In3GaSe2S2 (space group Pm), Cd substituting for Ga, 1 in 4 by PBE+D3(BJ) => net μ_spin per cell 0.992 μB, largest atomic spin magnetic moment 0.128 μB
BVS4 (space group I-4), Mo substituting for V, 1 in 5 by GGA-PBEsol (remark: doubtful: the moment doesn't fit the electron count, so bands are partly filled on this k-mesh) => net μ_spin per cell 0.556 μB, largest atomic spin magnetic moment 0.217 μB
Be2Cd2HgTe5 (space group Cm), Sb substituting for Te (next to 1 Cd and 3 Hg), 1 in 15 by LDA (remark: doubtful: the moment doesn't fit the electron count, so bands are partly filled on this k-mesh) => net μ_spin per cell 0.544 μB, largest atomic spin magnetic moment 0.058 μB
Mg3SeTe2 (space group I-4m2), Mn_Mg center (next to 2 Se and 2 Te), x_Mn = 16.7% by LAK => net μ_spin per cell 5 μB, largest atomic spin magnetic moment 4.417 μB
Cs2SiF6 (space group Fm-3m), V_Cs^0 center, supercell size: 36 atoms by r²SCAN => net μ_spin per cell 1 μB, largest atomic spin magnetic moment 0.046 μB
2H beta-GaSe, Sb_Se center, sublattice concentration 1/16 by HSE (remark: doubtful) => net μ_spin per cell 0.500 μB, largest atomic spin magnetic moment 0.143 μB
willemite-II Si3N4, C_N center, sublattice concentration 1/16 by mBJ => net μ_spin per cell 1 μB, largest atomic spin magnetic moment 0.411 μB
GeSi9 (space group Cm), V_Si^0 center (site 9 of 9), supercell size: 30 atoms by GGA-PBEsol => net μ_spin per cell 0.088 μB, largest atomic spin magnetic moment 0.012 μB